Calculated properties

Crystal  Space group  System  Method  Remark  Eigenvalue of A(²⁹Si) closest to zero [MHz]  ²⁹Si hyperfine parameter A2 (principal values ordered by magnitude) [MHz]  Largest-magnitude principal value of the ²⁹Si hyperfine tensor [MHz]
4H-SiC  P63mc  pair made of an interstitial hydrogen atom and a vanadium dopant on a silicon site, 4H polytype, charge -1, spin 1/2, on the hexagonal site of Si, about Cs symmetry, nucleus: Si with 4 C at 1.84 to 1.89 Å, 3.13 Å from the atom with the most spin, mean of 2 alike  DFT-HSE06  a mean over unlike nuclei or directions; the isotropic part lacks core polarization  -17.3  -17.9  -21.5